Crystal; System; Functional; Remark; Result
OH-terminated amorphous SiO2 (4.1 OH nm⁻²); "reaction O-H* + HfCl4 → O-HfCl3* + HCl at a full inhibitor layer of pivalic acid (bound by tBuCOOH + OH* → C5H9O2* + H2O; 2.8 per nm²), less one molecule per cell,, surface cell area 1.45 nm², p = 10 Pa"; transition-state theory on rev-vdW-DF2//r2SCAN+rVV10; "not checked against measurements; one patch of a glass that a learned potential made; the slab has a lower form; with estimated vibrations"; "Arrhenius activation energy Ea with the adsorbed state as initial state, T = 250 °C 0.55 eV; log10 of the surface reaction rate constant relative to the adsorbed state, k in s⁻¹, T = 250 °C 7.8; log10 of the reverse rate constant in s⁻¹ at 250 °C 10.2; −kB d ln k_des/d(1/T) of the gaseous product at 250 °C 0.32 eV; base-10 logarithm of the product desorption rate constant in s⁻¹ at 250 °C 12.5; log10 of the fraction of impinging molecules that react at 250 °C -0.5"
bare (100) face of TiN; "reaction [C2H2N3]* + Ru(tmm)(CO)3 → [C2H2N3]Ru(tmm)(CO)2* + CO (Ru(tmm)(CO)3 = tricarbonyl(trimethylenemethane)ruthenium) at a full inhibitor layer of 1,2,4-triazole (bound by triazole → C2H2N3* + ½ H2; 5.6 per nm²), surface cell area 1.78 nm², p = 10 Pa"; transition-state theory on r2SCAN+rVV10; "not checked against measurements; its electronic state is in doubt; with estimated vibrations"; "Arrhenius activation energy Ea with the adsorbed state as initial state, T = 250 °C 1.23 eV; log10 of the prefactor of the reaction from the adsorbed state in s⁻¹ at 250 °C 11.3; log10 of the surface reaction rate constant relative to the adsorbed state, k in s⁻¹, T = 250 °C -0.6; log10 of the reverse rate constant in s⁻¹ at 250 °C 7.9; log10 of the fraction of impinging molecules that react at 250 °C -12.9"